DFT results

Crystal & Space group & Case & Method & Remark & Result \\
\hline
bare Si(100), with buckled dimers (p(2×2)) & - & surface Si atom (bonded to 3 Si, and to C of the adsorbate; 0.2 Å below the adsorbate-free surface's top heavy atom) beside reacted GaMe3 (split into C2H6Ga (on Si) and CH3 (on Si)), coverage 0.85 per nm² & r²SCAN on r²SCAN+rVV10 geometries & other products may be lower & ground-state Bader charge of Si 0.79 e; final-state Bader charge of Si, including the core-hole charge -0.63 e \\
Si₃N₄ (amorphous, 4.3 NH₂ + 4.3 NH per nm²) & - & surface Si atom (bonded to 3 N, and to O of the adsorbate; 1.4 Å below the adsorbate-free surface's top heavy atom) beside reacted MeSO3H (split into CH3O3S (on Si) and H (on N)), adsorbed at a surface density of 0.86 × 10¹⁴ per cm² & r²SCAN on r²SCAN+rVV10 geometries & one small patch, and a learned potential made the glass; the surface is metastable, as it has a lower form; other products may be lower & ground-state Bader charge of Si 3.12 e; final-state Bader charge of Si, including the core-hole charge 3.15 e \\
InP & F-43m & Si on P's site at the intrinsic stacking fault on (111), charge -1 & r²SCAN (VASP) & - & net atomic charge of Si from Bader analysis, site nearest the fault plane -0.4 e; closest silicon–indium contact at the position nearest the plane of the fault 2.549 Å; off-center displacement of Si at the site closest to the fault plane 0.00 Å; net atomic charge of Si from Bader analysis, far from the fault -0.4 e; shortest Si–In bond length far from the fault 2.547 Å; Si off-site displacement (far from the fault plane) 0.00 Å \\
alpha-quartz silicon dioxide & P3₂21, no. 154 & defect pair of zirconium at the silicon position and the hydrogen interstitial (Zr(Si)–Hᵢ), charge +1, atom: Si with 4 O at 1.58 to 1.70 Å, 2.3 Å from the defect & r2SCAN & - & ground-state Bader charge of Si 3.22 e; change in Si Bader charge relative to the perfect crystal -0.01 e \\
(0001) face of ruthenium with 25% of its hcp hollows filled by oxygen in a 2×2 superstructure & - & Si atom (in C3H9Si; bonded to 3 C, and to O of the surface) of the adsorbed product of the step SiMe3(NMe2) → SiMe3* + NMe2*, adsorbed at a surface density of 0.99 × 10¹⁴ per cm² & r²SCAN on r²SCAN+rVV10 geometries & the product may have lower forms & ground-state Bader charge of Si 2.89 e; final-state Bader charge of Si, including the core-hole charge 2.24 e; number of electrons gained by the adsorbate on core-hole formation from Bader analysis, which overestimates the charge transfer 0.49 \\
clean NiSi(010) slab (Miller indices referred to the Pnma cell with b shortest) & - & surface Si atom (bonded to 4 Ni and Si, and to Cl of the adsorbate; 0.1 Å above the adsorbate-free surface's top heavy atom; one of 2 alike) beside reacted SOCl2 (split into OS (on Ni and Si) and 2 × Cl (on Si)), adsorbed at a surface density of 0.89 × 10¹⁴ per cm² & r²SCAN on r²SCAN+rVV10 geometries & the thin slab distorts; the surface is metastable, as it has a lower form; other products may be lower & ground-state Bader charge of Si 0.90 e; final-state Bader charge of Si, including the core-hole charge 0.10 e; spread of initial-state Si 2p3/2 binding-energy shifts over like sites (maximum minus minimum) 0.07 eV \\
4H-SiC & P63mc & interstitial N, 4H polytype, charge +1, on the C site with 4 Si at 1.88 to 1.90 Å, atom: Si with 1 N at 1.77 Å and 3 C at 1.83 to 1.89 Å, 1.8 Å from the defect & r2SCAN & - & ground-state Bader charge of Si 2.81 e; change in Si Bader charge relative to the perfect crystal 0.07 e \\
bare MgO(100) & - & Si atom (in H9NSi3; bonded to 2 H and N, and to O of the surface) of reacted trisilylamine (rearranged), coverage 0.71 per nm² & r²SCAN on r²SCAN+rVV10 geometries & other products may be lower & ground-state Bader charge of Si 2.88 e; final-state Bader charge of Si, including the core-hole charge 2.47 e; number of electrons gained by the adsorbate on core-hole formation from Bader analysis, which overestimates the charge transfer 0.30 \\